Simulation summary

GaAl6N7 (R3m, No. 160), (0001) biaxial strain, ε_∥ = +3%, ε_⊥ = 0 by PBEsol => ⟨d_NN⟩ 1.919 Å, shortest bond length from Ga to its first coordination sphere 1.965 Å, d_max from Ga to its first coordination shell 1.975 Å
TlAlSe2 (I4/mcm, No. 140), at the lattice parameters of TlGaSe2 by LDA => compression modulus 39 GPa
Mg2CdZn5Te8 (R3m, No. 160) by PBE => electron effective mass m* 0.09 m_e
Ta2O5 (Pmm2), +2% biaxial strain in the (001) plane by HSE06@PBE => calculated bandgap energy 3.6 eV; vs observed: unstrained Ta2O5 (phase not stated): band gap = 3.85 eV (crystalline)